Within MGGAC, BGaP$_{2}$ (P$\bar{4}$m2) is found to have an electron effective mass of 0.27 m_e.